We ran r2SCAN meta-GGA on tetragonal AlPtMn$_{2}$ (I4/mmm) and found that its magnetic moment is 0.0 μB/atom.

We ran r²SCAN+U on monoclinic Cr$_{2}$GeO$_{5}$ (P2$_{1}$/c) and found that its largest atomic magnetic moment is 2.42 Bohr magnetons and its ferromagnetic stabilization energy relative to the lowest competing magnetic order is -27 meV per magnetic atom.

When tetragonal IrCr (P4/mmm) is calculated with r2SCAN meta-GGA, the calculated density is 14.90 g/cm^3, the crystal binding energy relative to isolated atoms is 5.55 eV atom⁻¹ and the total density of states (TDOS) at E$_{F}$ is 1.307 per eV per atom.

When YBiCo2Se5 (C2) is calculated with r²SCAN+rVV10, the formation energy from the elements is -0.8 eV atom⁻¹.

We ran r²SCAN+rVV10 on triclinic Ga$_{2}$Ag$_{3}$P$_{3}$ (P1) and found that its average volume per atom is 19 Å³ per atom.

When monoclinic Ca$_{3}$CSe (Cm) is calculated with r2SCAN meta-GGA, the average volume per atom is 29 Å³ per atom.

When trigonal ZnBeMn$_{6}$Nb$_{4}$(10-12) surface (P-3m1) is calculated with r2SCAN meta-GGA, the E$_{vac}$ − E$_{F}$ is 4.0 eV.

We ran r²SCAN+U on monoclinic perovskite bismuth manganite (C2/c) and found that its bulk modulus B is 119 GPa.

We ran r2SCAN meta-GGA on monoclinic Zr$_{4}$Y$_{2}$O$_{11}$ (C2/m) and found that its bulk modulus B is 206 GPa.

We ran r²SCAN+rVV10 on monoclinic Bi$_{2}$SO$_{5}$ (P2/c) and found that its average volume per atom is 14 Å³ per atom.

We ran r2SCAN meta-GGA on orthorhombic CuMn$_{2}$(1 1 3) surface (Fmmm) and found that its surface formation energy is 1.6 J m⁻².

We ran r2SCAN meta-GGA on tetragonal Ni$_{7}$B (P4/mbm) and found that its calculated density is 8.90 g/cm^3, its signed distance to the hull of all other phases (positive above) is 36 meV/atom, its crystal binding energy relative to isolated atoms is 4.93 eV atom⁻¹ and its total density of states (TDOS) at E$_{F}$ is 0.98 per eV per atom.